formula; symmetry; system; method; result
HgCdS2; I-42d; temperature: 300; r2SCAN+rVV10; c-axis lattice thermal conductivity at 300 K from the Boltzmann transport equation with r2SCAN 0.72 W m⁻¹ K⁻¹
Ti3Se4; P6_3/m; -; GGA-PBEsol; "density 5.25 g/cm^3; decomposition energy (negative if stable) -36 meV atom⁻¹; Fermi-level density of states 0.29 per eV per atom"